Computed values

1. tetragonal Ca₂Rh₄Ga₃Ge (P4̄m2): r2SCAN (remark: metallic, and in good metals electrons carry most of the heat) bulk/shear modulus ratio 3.81, compressional wave velocity 4.71 km/s, sound velocity vT (shear mode) 2.08 km/s, Debye sound velocity vD 2.34 km/s, characteristic Debye temperature Θ 266 K, minimal lattice thermal conductivity (k_min) 0.72 W m-1 K-1
2. rhombohedral K₄AgU₃S₈ (R3̄m): r2SCAN+rVV10 net spin moment 0.4 μB/atom
3. monoclinic Pd₆As₂Se (C2/m): HSE06 calculated band-gap energy 0.0 eV
4. orthorhombic CoPt₄Cu₂ (Cmmm): r2SCAN maximum ρλ over the transport axes 18.9 ×10⁻¹⁶ Ω m², transport spin polarization Pt 19 %
5. triclinic Ba₂InF₈ (P1̄): r2SCAN average Bader volume per Ba atom 23.5 Å³, average Bader volume per In atom 11.1 Å³, average Bader volume per F atom 14.5 Å³
6. tetragonal RuAuAl₂ (P4/mmm): r2SCAN imaginary part of the interband dielectric function at 0.5 eV 19, imaginary part of the interband dielectric function at 0.75 eV 21, imaginary part of the interband dielectric function at 1 eV 32, imaginary part of the interband dielectric function at 1.25 eV 23, imaginary part of the interband dielectric function at 1.5 eV 15, imaginary part of the interband dielectric function at 2 eV 13
7. tetragonal LaSc₄Au₅ (P4/mmm): r2SCAN imaginary part of the interband dielectric function at 3 eV 7.4, imaginary part of the interband dielectric function at 5 eV 7.6
8. PdPtZn (Cmcm): r2SCAN formation energy -0.5 eV atom⁻¹
9. triclinic Ra₂V₃HP₆O₂₂ (P1̄): r2SCAN+U O 2p electron count per atom (filled states) 5.1, VBM-referenced center of mass of the occupied O 2p partial DOS -4.55 eV
10. orthorhombic YTi₂O₅ (Pmmn): r2SCAN+U average Bader volume per Y atom 12.5 Å³, average Bader volume per Ti atom 8.3 Å³, average Bader volume per O atom 14.5 Å³
11. orthorhombic MoNiB (Pnma): r2SCAN elastic stiffness constant C11 478 GPa, elastic stiffness constant C12 251 GPa, elastic stiffness constant C13 189 GPa, elastic stiffness constant C22 469 GPa, elastic stiffness constant C23 221 GPa, elastic stiffness constant C33 522 GPa
12. rhombohedral RaRhF₆ (R3̄m): r2SCAN shifted to the HSE06 gap long-wavelength refractive index 1.71, high-frequency dielectric constant ε∞ 2.92, refractive index at 589 nm 1.80, double refraction at long wavelengths 0.068, refractive-index anisotropy at 589 nm 0.090, photon energy at which the direct absorption coefficient reaches 1 μm⁻¹ 2.31 eV
13. orthorhombic Sr₂MgRhO₅ (Cmc2₁): r2SCAN Rh 4d electron count per atom (filled states) 7.0, VBM-referenced center of mass of the occupied Rh 4d partial DOS -3.18 eV, O 2p electron count per atom (filled states) 5.2, VBM-referenced center of mass of the occupied O 2p partial DOS -2.58 eV
14. monoclinic Y₂Ni₂Si (C2/c): r2SCAN shear modulus of elasticity 38.3 GPa, Young's modulus E 102 GPa, negative ratio of transverse to axial strain 0.34, crystal density 6.05 g/cc, bulk modulus under hydrostatic loading 104 GPa, A^U 0.46
15. Na2In2TeS3 (C2): r2SCAN+rVV10 electron effective mass me* at 14° from c 0.30 m₀, effective mass of electrons in the plane perpendicular to that direction 0.27 m₀
16. monoclinic Sr₂GaRuO₆ (C2/m): r2SCAN Ru–O nearest-neighbor distance 1.95 Å, Ga–O nearest-neighbor distance 1.96 Å, Sr–O nearest-neighbor distance 2.54 Å